Computed values

When SiH3(NEt2) adsorbed on hydroxylated anatase TiO2(001), with 4.7 terminal OH per nm² (coverage 0.78 per nm², reacted: SiC4H14N (with H from the surface, unbound)) is calculated with HSE06-D3//r2SCAN+rVV10 (remark: not checked against measurements; the real surface's reconstruction is left out; other products may be lower), the reactive adsorption energy from the gas (negative if exothermic) is -1.08 eV. When SiHCl3 adsorbed on F-terminated Si(100)-(2×1) with one F per dimer atom (coverage 0.85 per nm², reacted: split into SiHFCl2 (with F from the surface, unbound) and Cl (on Si), 1 Si-Cl bond opened) is calculated with rev-vdW-DF2//r2SCAN+rVV10 (remark: not checked against measurements; other products may be lower), the reactive adsorption energy from the gas (negative if exothermic) is -0.62 eV. When CF3 adsorbed on α-cristobalite SiO2(101) with 2.4 OSiMe3 and 2.4 OH per nm² (coverage 0.61 per nm², reacted: split into C2H3F2 (with CH3 from the surface, unbound) and F (on Si), 1 C-F bond opened) is calculated with rev-vdW-DF2//r2SCAN+rVV10 (remark: not checked against measurements; one of several forms of this termination; other products may be lower), the reactive adsorption energy from the gas (negative if exothermic) is -2.17 eV. We ran ωB97M-V//r2SCAN+rVV10 on adsorbed CF on a fluorinated α-Al2O3 (0001) surface carrying 15.3 bridging F atoms per nm² (coverage 0.73 per nm², reacted: CF2 (with F from the surface, on Al)) (remark: not checked against measurements; other products may be lower) and found that its reactive adsorption energy from the gas (negative if exothermic) is 0.10 eV. When CF2(ads) on Si0.5Ge0.5(100)-(2×1)-H, with two H per dimer, one on each atom (coverage 0.82 per nm², reacted: its C on 1 Ge and 1 Si, inserted into a surface bond, and in the surface 1 Ge-Si bond opened) is calculated with r2SCAN+rVV10 (remark: not checked against measurements; one random arrangement of the alloy; other products may be lower), the reactive adsorption energy from the gas (negative if exothermic) is -2.35 eV. We ran RPBE-D3//r2SCAN+rVV10 on SiH4 adsorbed on bare amorphous HfO2 (coverage 0.84 per nm², reacted: split into SiH3 (on O) and H (on Hf), 1 Si-H bond opened) (remark: not checked against measurements; one small patch, and a learned potential made the glass; other products may be lower) and found that its reactive adsorption energy from the gas (negative if exothermic) is -1.00 eV. When the CF2/monoclinic ZrO2(-111) adsorption system, bare surface (coverage 0.75 per nm², reacted: split into CF (on O and Zr) and F (on Zr), 1 C-F bond opened) is calculated with HSE06-D3//r2SCAN+rVV10 (remark: not checked against measurements; other products may be lower), the reactive adsorption energy from the gas (negative if exothermic) is -3.26 eV. When HCOOH adsorbed on hydroxylated wurtzite ZnO(10-10), with 3.0 terminal OH, 3.0 bridging OH and 3.0 H2O per nm² (coverage 0.75 per nm², reacted: split into CHO2 (on Zn) and H (on O), 1 O-H bond opened) is calculated with r2SCAN+rVV10 (remark: not checked against measurements; other products may be lower), the reactive adsorption energy from the gas (negative if exothermic) is -1.16 eV. We ran r2SCAN+rVV10 on F2 adsorbate on a clean InP(110) substrate (coverage 0.68 per nm², reacted: split into F (on P) and F (on In), 1 F-F bond opened) (remark: this method missed its lab check) and found that its reactive adsorption energy from the gas (negative if exothermic) is -6.24 eV. When AlEt3 adsorbed on bare β-Ga2O3(010) (coverage 0.73 per nm², reacted: split into AlC4H10 (on Ga and O) and C2H5 (on Ga), 1 Al-C bond opened) is calculated with r2SCAN+rVV10 (remark: not checked against measurements; counts from the monomer, though the vapour can be largely dimers; the surface is metastable, as it has a lower form; other products may be lower), the reactive adsorption energy from the gas (negative if exothermic) is -5.26 eV. When HI on a (2×2)-O overlayer at fcc hollows on Ir(111), θ_O = 1/4 ML (coverage 0.98 per nm², reacted: split into I (on Ir) and H (on O), 1 I-H bond opened) is calculated with r2SCAN+rVV10 (remark: not checked against measurements; other products may be lower), the reactive adsorption energy from the gas (negative if exothermic) is -2.21 eV. We ran r2SCAN+rVV10 on Sn(NMe2)4 adsorbed on Ge(100)-(2×1), with one Cl on each dimer atom (coverage 0.78 per nm², reacted: split into SnC6H18N3Cl (with Cl from the surface, unbound) and C2H6N (on Ge), 1 Sn-N bond opened) (remark: not checked against measurements; other products may be lower) and found that its reactive adsorption energy from the gas (negative if exothermic) is -1.25 eV. When H2S on the bare (111) surface of bixbyite Y2O3 (coverage 0.52 per nm², reacted: split into SH (on Y) and H (on O), 1 S-H bond opened) is calculated with rev-vdW-DF2//r2SCAN+rVV10 (remark: not checked against measurements; other products may be lower), the reactive adsorption energy from the gas (negative if exothermic) is -2.43 eV. When HF adsorbate on a clean TaC(100) substrate (coverage 0.78 per nm², reacted: split into F (on Ta) and H (on Ta), 1 F-H bond opened) is calculated with vdW-DF2 (remark: the same calculation in r2SCAN+rVV10 missed its lab check; other products may be lower), the reactive adsorption energy from the gas (negative if exothermic) is -2.00 eV. When trisilylamine adsorbed on bare Ru(0001) (coverage 0.99 per nm², reacted: split into Si3NH6 (on Ru) and 3 × H (on Ru), 3 Si-H bonds opened) is calculated with r2SCAN+rVV10 (remark: this method missed its lab check), the reactive adsorption energy from the gas (negative if exothermic) is -8.07 eV. When SiH2I2 adsorbed on bare amorphous InGaZnO4 (coverage 0.86 per nm², reacted: split into SiH2I (on O) and I (on Zn), 1 I-Si bond opened) is calculated with r2SCAN+rVV10 (remark: not checked against measurements; one small patch, and a learned potential made the glass; other products may be lower), the reactive adsorption energy from the gas (negative if exothermic) is -3.31 eV. We ran rev-vdW-DF2 on HfCl4 on θ = 0.5 ML O (threefold hollows, 2×1) on W(110) (coverage 0.88 per nm², reacted: split into HfCl3 (on O and W) and Cl (on W), 1 Hf-Cl bond opened) (remark: not checked against measurements; other products may be lower) and found that its reactive adsorption energy from the gas (negative if exothermic) is -2.06 eV. We ran r2SCAN+rVV10 on GeH4 adsorbate on a clean RuAl(110) substrate (coverage 1.00 per nm², reacted: split into GeH2 (on Ru) and 2 × H (on Ru), 2 Ge-H bonds opened) (remark: this method missed its lab check) and found that its reactive adsorption energy from the gas (negative if exothermic) is -3.28 eV. We ran r2SCAN+rVV10 on atomic S adsorbed on β-Si3N4(0001) with 6.0 NH2 and 6.0 NH per nm² (coverage 0.67 per nm², reacted: NSH2 (with NH2 from the surface, on Si)) (remark: not checked against measurements; other products may be lower) and found that its reactive adsorption energy from the gas (negative if exothermic) is -2.08 eV. When atomic N on GaN(0001) with three OH and one H2O per four top Ga atoms (coverage 0.95 per nm², reacted: NOH2 (with H2O from the surface, on Ga)) is calculated with ωB97M-V//r2SCAN+rVV10 (remark: not checked against measurements; the slab has an unscreened polarization field; the surface is metastable, as it has a lower form; other products may be lower), the reactive adsorption energy from the gas (negative if exothermic) is -2.05 eV. When ethanethiol adsorbed on clean AlN(10-10) (coverage 1.08 per nm², reacted: split into C2H5S (on Al) and H (on N), 1 S-H bond opened) is calculated with RPBE-D3//r2SCAN+rVV10 (remark: not checked against measurements; other products may be lower), the reactive adsorption energy from the gas (negative if exothermic) is -2.96 eV. We ran r2SCAN+rVV10 on GaMe3 adsorbed on bare rutile SnO2(110) (coverage 0.78 per nm², reacted: split into GaC2H6 (on O) and CH3 (on O), 1 Ga-C bond opened) (remark: not checked against measurements; electrons probably enter the slab's conduction band, so it's sensitive to the cell and method; depends on the slab's thickness; other products may be lower) and found that its reactive adsorption energy from the gas (negative if exothermic) is -3.10 eV. When enol-Hacac/Ti(0001) (clean surface) (coverage 0.84 per nm², reacted: split into C5H7O (on Ti), O (on Ti) and H (on Ti), 1 C-O and 1 O-H bonds opened) is calculated with r2SCAN+rVV10 (remark: this method missed its lab check; the slab's magnetism is unchecked; the slab's magnetism is probably much exaggerated; other products may be lower), the reactive adsorption energy from the gas (negative if exothermic) is -7.86 eV. We ran r2SCAN+rVV10 on a trimethylindium molecule adsorbed on the bare (110) surface of NiAl (coverage 1.08 per nm², reacted: split into InC2H6 (on Al and Ni) and CH3 (on Al and Ni), 1 In-C bond opened) (remark: this method missed its lab check) and found that its reactive adsorption energy from the gas (negative if exothermic) is -1.89 eV. When SiMe3(NHSiMe3) adsorbed on bare NiSi(010), in the setting Pnma, whose b is the shortest axis (coverage 0.44 per nm², reacted: split into SiC3H9 (on Si) and SiC3H10N (on Si), 1 Si-N bond opened) is calculated with rev-vdW-DF2 (remark: not checked against measurements; the thin slab distorts; the surface is metastable, as it has a lower form; other products may be lower), the reactive adsorption energy from the gas (negative if exothermic) is -1.80 eV.